DFT results

When Hf₃C₂N in No. 164 is calculated with DFT (r2SCAN), the formation energy is -1.42 eV/atom.
We ran DFT (r2SCAN) on K2Y4Cu4Se9 in C2/m and found that its formation energy is -1.51 eV/atom.
We ran DFT (r2SCAN) on Zr₈TiNb₇C₁₆ in No. 2 and found that its formation energy is -0.86 eV/atom.
We ran r²SCAN+rVV10 on SmHfF7 in P21 and found that its formation energy is -4.28 eV/atom.
When Sc₈SbSi₇O₂₈ in No. 8 is calculated with r²SCAN0, the formation energy is -3.36 eV/atom.
We ran DFT-PBEsol on ZrVSi in No. 129 and found that its formation energy is -0.81 eV/atom.
When ZnSiSb2 in I-42d (no spin) is calculated with r²SCAN+rVV10, the formation energy is 0.00 eV/atom.
When Ba₃NbAs₃O in No. 62 is calculated with hybrid DFT (HSE06), the formation energy is -1.59 eV/atom.
When Mn₃Cu in No. 12 is calculated with DFT (r2SCAN), the formation energy is -0.03 eV/atom.
We ran r²SCAN+rVV10 on pyrite iron disulfide (non-spin-polarized) and found that its formation energy is -0.56 eV/atom. When FeS2 (pyrite, Pa-3) is measured, the formation enthalpy is -178.2 kJ/mol (298 K).
When Pt₇Ge in No. 121 is calculated with DFT (r2SCAN), the formation energy is -0.12 eV/atom.
We ran r²SCAN+rVV10 on Hg₂Ni₂OF₆ in No. 227 and found that its formation energy is -1.83 eV/atom.
When Cr₂TeO₆ in No. 136 is calculated with r²SCAN+rVV10, the formation energy is -1.95 eV/atom.
When AlMo₂O₆ in No. 136 is calculated with hybrid DFT (HSE06), the formation energy is -2.22 eV/atom.
When PdSnSe2 in Pbcm is calculated with DFT (r2SCAN), the formation energy is -0.37 eV/atom.
We ran DFT (r2SCAN) on Li₃RuO₄ in No. 13 and found that its formation energy is -1.81 eV/atom.